DFT results

According to PBEsol, ZnTi$_2$N MAX phase has a bulk resistivity at room temperature of 32 μΩ-cm.
At the r²SCAN level, CuTi$_2$Si$_4$ (space group Cmcm) shows a bulk resistivity at room temperature of 30 μΩ-cm.
At the r²SCAN level, CuAl2-type NiTa$_2$ shows a bulk resistivity at room temperature of 40 μΩ-cm.
At the r²SCAN level, NbZrC$_2$ (space group R$\bar{3}$m) shows a bulk resistivity at room temperature of 23 μΩ-cm. Measurements on Zr0.5Nb0.5C (alloy, Fm-3m) find a resistivity of 68 μΩ cm (before irradiation).
At the r²SCAN level, Hf$_2$CS MAX phase shows a bulk resistivity at room temperature of 14 μΩ-cm.
At the r²SCAN level, Sc$_3$S$_4$ (space group I4/mmm) shows a bulk resistivity at room temperature of 26 μΩ-cm.
According to PBEsol, Pd$_3$P (space group Pnma) has a bulk resistivity at room temperature of 36 μΩ-cm.
At the PBEsol level, Ga$_2$Sr (space group P6/mmm) shows a bulk resistivity at room temperature of 31 μΩ-cm.